## Hf4ZnC2P (P-6m2, No. 187)
optB86b-vdW results
mean atomic volume: 16 Å³/atom

## SrCaTe6 (P-4, No. 81)
DFT-r2SCAN results
mean atomic volume: 33 Å³/atom

## Cs2TlInBr4 (P2/m)
DFT-PBEsol results
mean atomic volume: 40 Å³/atom

## LaYO2Te (I4mm, No. 107)
SCAN+rVV10 results
mean atomic volume: 21 Å³/atom

## Sr3Ga2SnSi (Imm2, No. 44)
DFT-PBEsol results
mean atomic volume: 28 Å³/atom

## Ga3AlN4 (I-42m, No. 121), biaxial ε∥ = -1.2%, (001) plane
PET-MAD-S 1.6 (machine-learned potential) results
mean atomic volume: 11 Å³/atom

## NaGaVO4 (I-4)
r²SCAN+D3(BJ) results
mean atomic volume: 15 Å³/atom

## BaCa3S4 (Cmmm)
SevenNet-l3i5+D3(BJ) (machine-learned potential) results
mean atomic volume: 25 Å³/atom

## SiSSe (C2/m, No. 12), biaxial ε∥ = -3%, (001) plane
SevenNet-0+D3(BJ) (machine-learned potential) results
mean atomic volume: 24 Å³/atom

## SnPb3C2Ge2 (Pmm2, No. 25), biaxial ε∥ = -0.8%, (001) plane
r²SCAN+SOC results
mean atomic volume: 24 Å³/atom

## ZnPtO3 (R3c, No. 161)
r²SCAN+D3(BJ) results
mean atomic volume: 10 Å³/atom

## Ba2N2H (C2/c), +2% biaxial strain in the (001) plane
r²SCAN+SOC results
mean atomic volume: 21 Å³/atom

## NiAu3Al8 (Pm-3m, No. 221)
DFT-r2SCAN results
mean atomic volume: 17 Å³/atom

## aluminum antimonate (AlSbO4) (P2_1/c, No. 14)
MACE-MPA-0 (machine-learned potential) results
mean atomic volume: 11 Å³/atom

## CaVZnF6 (P312, No. 149)
DFT-PBEsol results
mean atomic volume: 13 Å³/atom

## Zr2Ge (P4/nmm, No. 129)
PET-MAD-S 1.6 (machine-learned potential) results
mean atomic volume: 20 Å³/atom